Calculated properties

[rev-vdW-DF2] reaction Zr(N(CH3)2)3(Cp)* → Zr(N(CH3)2)2(Cp)* + N(CH3)2* on Al-terminated D023-ZrAl3(110): Zr-N distance in the transition state (breaking bond) = 2.94 Å, magnitude of the transition state's imaginary frequency (rigid slab) = 64 cm-1, net Bader charge on the adsorbate in the transition state = -1.05 e, zero-point correction to the forward barrier = 0.03 eV